Crystal	Symmetry	System	experiment	Functional	Remark	Result
oxygen interstitial defect in amorphous In-Ga-Zn oxide of metal composition In:Ga:Zn = 4:2:3	-	at a site where it rests at charge 0 as a peroxide ion, with O bonded to In at 2.12 Å, In at 2.20 Å, In at 2.55 Å, and O bonded to Zn at 1.94 Å, In at 2.18 Å, Ga at 2.23 Å	-	HSE06	a learned potential made the glass; not checked against measurements, and a related check on crystals missed; one site in one model; includes a lasting rearrangement of the glass	(0/2-) CTL above the VBM 1.54 eV
zinc-blende TeZn	-	Zn-site Al	-	r2SCAN+rVV10 with HSE06 band edges	spin-orbit coupling matters here, and is left out; a charge may not be stable; this method missed its lab check	(+/-) CTL above the VBM 2.22 eV; (+/-) CTL below the CBM 0.10 eV
wurtzite CdSe	P63mc	Ge on Se's site	-	HSE06	spin-orbit coupling matters here, and is left out	(4+/2+) CTL above the VBM 0.32 eV; (4+/2+) CTL below the CBM 1.26 eV; (2+/0) CTL above the VBM 0.88 eV; (2+/0) CTL below the CBM 0.71 eV; (0/-) CTL above the VBM 1.26 eV; (0/-) CTL below the CBM 0.32 eV
rutile SnO2	P42/mnm	interstitial Mg	-	r2SCAN with HSE06 band edges + a hydrogenic model with r2SCAN's band mass	a lower state may be missing; the host's gap may be too narrow	(2+/+) CTL above the VBM 2.75 eV; (2+/+) CTL below the CBM 0.10 eV; (+/0) CTL above the VBM 2.83 eV; (+/0) CTL below the CBM 0.02 eV
sinoite (N2OSi2)	-	interstitial Ni atom	-	DD-RSH-CAM	a lower state may be missing; less sure for a partly filled d or f shell; the host's gap may be too wide; this method missed its lab check	(2+/+) CTL above the VBM 3.29 eV; (2+/+) CTL below the CBM 4.82 eV; (+/-) CTL above the VBM 6.10 eV; (+/-) CTL below the CBM 2.01 eV; (-/2-) CTL above the VBM 7.24 eV; (-/2-) CTL below the CBM 0.87 eV
hexagonal La2O3	P-3m1	La-site Zn, total magnetization (μB): 3 for q = +2, 2 for q = +1	-	HISS	the same atoms are lower as another defect; the spin is unsure; the host itself traps this carrier about as well; this method missed its lab check	(2+/+) CTL above the VBM 1.08 eV; (2+/+) CTL below the CBM 4.81 eV
cubic InP	F-43m	In-site Au, total magnetization (μB): 2 for q = 0, 1 for q = -1	-	DD-r2SCAN	the spin is unsure	(0/-) CTL above the VBM 0.53 eV; (0/-) CTL below the CBM 0.94 eV
zinc-blende SeZn	F-43m	interstitial C atom	-	G₀W₀@r2SCAN + r2SCAN relaxation energies	a lower state may be missing; the host's gap may be too narrow; not converged with the cell's size; not checked against measurements	(2+/+) CTL above the VBM 0.64 eV
α-N4Si3	P31c	Si-site Fe, Wyckoff position 6c, coordinated by 4 N at an average distance of 1.74 Å	-	r2SCAN with HSE06 band edges	not converged with the cell's size; less sure for a partly filled d or f shell; a charge may not be stable; the carriers may be the host's own; the host's gap may be too narrow; this method missed its lab check	(2+/+) CTL above the VBM 0.05 eV; (2+/+) CTL below the CBM 6.08 eV
free-standing 2H-WS2 monolayer with an adsorbed Sc atom	-	-	-	r2SCAN+rVV10 + spin-orbit coupling	such values missed their lab check	(2+/+) CTL above the VBM -0.16 eV; (2+/+) CTL below the CBM 1.87 eV; (+2/+1) charge transition level relative to the vacuum level -5.88 eV; (+/0) CTL above the VBM 1.12 eV; (+/0) CTL below the CBM 0.59 eV; (+1/0) charge transition level relative to the vacuum level -4.60 eV
AlSb	F-43m	interstitial C atom	-	r2SCAN+rVV10 with HSE06 band edges	a lower state may be missing; spin-orbit coupling matters here, and is left out; a charge may not be stable	(0/-) CTL above the VBM 1.07 eV; (0/-) CTL below the CBM 0.68 eV; (-/2-) CTL above the VBM 1.22 eV; (-/2-) CTL below the CBM 0.54 eV
diamond (C)	-	Ge-vacancy complex (V_C–Ge_C), energetically preferred configuration in each charge state	-	DD-r2SCAN	-	(0/-) CTL above the VBM 2.06 eV; ∂(ε(0/-1) − E_VBM)/∂P 1 meV/GPa; d[E_C − ε(0/-1)]/dP 5 meV/GPa
normal spinel Al2MgO4	-	O-site C	-	G₀W₀@r2SCAN + r2SCAN relaxation energies	an unsure finite-size correction; the host's gap may be too narrow; not converged with the cell's size; not checked against measurements	(4+/3+) CTL above the VBM 2.83 eV
Dy2O3	Ia-3	interstitial Si	-	G₀W₀@r2SCAN + r2SCAN relaxation energies	a lower state may be missing; the host's gap may be too narrow; not converged with the cell's size; not checked against measurements; 4f levels left out	(2+/0) CTL above the VBM 4.43 eV
wurtzite GaN	P6_3mc	vacancy–Ca complex (V_N–Ca_Ga), total magnetization (μB): 0 for q = +2, 1 for q = +1	-	HISS	this method missed its lab check	(2+/+) CTL above the VBM 1.29 eV; (2+/+) CTL below the CBM 2.77 eV
zircon-type HfO4Si	-	Hf-site B	-	r2SCAN with HSE06 band edges	the host's gap may be too narrow; the carriers probably lie mostly on the host's atoms; this method missed its lab check	(3+/2+) CTL above the VBM 0.55 eV; (3+/2+) CTL below the CBM 6.70 eV
GaTe (monolayer, free-standing), defect: V_Te	-	-	-	HSE06	such values missed their lab check	(0/-) CTL above the VBM 1.73 eV; (0/-) CTL below the CBM 0.45 eV; (0/-1) charge transition level relative to the vacuum level -4.00 eV
wurtzite OZn	-	interstitial Li atom	OZn (P63mc): defect level below the conduction band 0.05 eV (for Li, donor, interstitial)	DD-RSH-CAM + a hydrogenic model with r2SCAN's band mass	a lower state may be missing; the host's gap may be too wide; this method missed its lab check	(+/0) CTL above the VBM 3.91 eV; (+/0) CTL below the CBM 0.03 eV
rutile (O2Ti)	-	interstitial Pd atom	-	DD-RSH-CAM	a lower state may be missing; less sure for a partly filled d or f shell; this method missed its lab check	(+/0) CTL above the VBM 3.46 eV; (+/0) CTL below the CBM 0.62 eV
GaInO4Zn	P2/m	In monovacancy, ordered-cation cell, In site, coordination number 6 (O), d_avg = 2.19 Å, M = 2 μB (q = -1), M = 1 μB (q = -2)	-	r²SCAN	one charge is never the lowest (negative U); this method missed its lab check	(-/2-) CTL above the VBM 0.43 eV; (-/2-) CTL below the CBM 1.36 eV
Hf substitutional at the Se site of freestanding single-layer 1T-HfSe2	-	-	-	rev-vdW-DF2	a carrier spreads over the cell; the same atoms are lower as another defect; such values missed their lab check	(+/0) CTL above the VBM 0.25 eV; (+/0) CTL below the CBM 0.31 eV; (+1/0) charge transition level relative to the vacuum level -5.44 eV
InAl7N8	Cm	C on Al's site, an ordered alloy, on the 4b site with 4 N neighbours at a mean 1.89 Å	-	r2SCAN with HSE06 band edges	the host's gap may be too narrow; this method missed its lab check	(+/0) CTL above the VBM 3.30 eV; (+/0) CTL below the CBM 1.23 eV; (0/-) CTL above the VBM 3.94 eV; (0/-) CTL below the CBM 0.59 eV
HfO2	Pca2_1	N–Mg complex (N_O–Mg_Hf), energetically preferred configuration in each charge state	-	r²SCAN	not checked against measurements	(3+/2+) CTL above the VBM 0.48 eV; ∂(ε(+3/+2) − E_VBM)/∂P -22 meV/GPa; d[E_C − ε(+3/+2)]/dP 33 meV/GPa
free-standing 2H-MoTe2 ML with Re at one Mo site and an H atom adsorbed beside it	-	-	-	rev-vdW-DF2	the same atoms are lower as another defect; such values missed their lab check	(0/-) CTL above the VBM 1.03 eV; (0/-) CTL below the CBM 0.08 eV; (0/-1) charge transition level relative to the vacuum level -4.05 eV